DFT results

When the TaTc (211) surface (space group No. 221) is calculated with PBE, the work function φ is 3.93 eV.

We ran B3LYP-D3(BJ) on bis(dimethylamino)dimethylgermane at 150 °C and found that its transition-state energy on oxide is -0.19 eV and its reaction energy on the oxide surface is -0.64 eV.

When Si:B (N_B = 10^18.78 cm⁻³, T_growth = 900 °C) is calculated with our DFT code (r2SCAN), the common logarithm of the number of holes per cubic centimeter is 18.78, the base-10 logarithm of the equilibrium solubility in cm⁻³ is 19.62 and the chemical-potential supersaturation is -0.256 eV.

When CuZnS₂ (space group No. 115) is calculated with r2SCAN, the formation enthalpy is -0.62 eV atom⁻¹.

When a V_Cd⁰ center in CdBeSiSe₄ (space group No. 82) (Cd-rich) is calculated with r2SCAN+rVV10, the defect formation energy is 3.61 eV.

We ran r2SCAN on YbRhGe (space group No. 62) and found that its ρ_calc is 10.49 g/cc, its formation energy ΔE_cp relative to the most competing phases is -10 meV/atom, its crystal binding energy relative to isolated atoms is 4.70 eV atom⁻¹ and its density of states at the Fermi level is 1.06 per eV per atom.

We ran r2SCAN on LaCuSe₂ (space group No. 14) and found that its formation enthalpy is -1.54 eV atom⁻¹.

We ran r2SCAN on Ti₅Nb₅Ge₆ (space group No. 8) and found that its ρ_calc is 7.30 g/cc, its formation energy ΔE_cp relative to the most competing phases is 19 meV/atom, its crystal binding energy relative to isolated atoms is 5.56 eV atom⁻¹ and its density of states at the Fermi level is 0.70 per eV per atom.

We ran r2SCAN on CaPtH₄ (space group No. 15) and found that its cell volume per atom is 10.7 Å3/atom.

We ran HSE06 defect energies with PBEsol corrections on Cu2O, doped with 10^18 cm⁻³ Na, grown at 880 °C with anion share 0.5 and found that its acceptor ionisation energy is 0.145 eV and its log₁₀(compensating charge density/cm⁻³) is 13.92.

When Ag/MgS(2 ML)/InP(110) is calculated with our DFT code (r2SCAN), the Φ_Bn is 0.644 eV.

When the VCr (100) surface (space group No. 129) (no spin) is calculated with PBE, the surface energy per unit area is 3.23 J m-2.

We ran r2SCAN on Cs3NbO4 (space group P21/m) and found that its cell volume per atom is 25.2 Å3/atom.

When O_3c vacancy with one Ti neighbor in HfO₂ under Δμ(O) = −4 eV is calculated with VASP (HSE06 single points, Freysoldt), the thermal ionisation energy of the first trapped electron is 2.26 eV, the optical trap depth of the first electron is 3.38 eV, the effective Hubbard U of the defect is 0.222 eV and the binding energy is 0.456 eV.

We ran r2SCAN on ordered Zr₀.₅Ti₀.₅Pd (space group No. 59) and found that its cell volume per atom is 17.5 Å3/atom.

When IrCuAs₄ (space group No. 10) is calculated with r2SCAN+rVV10, the cell volume per atom is 17.8 Å3/atom.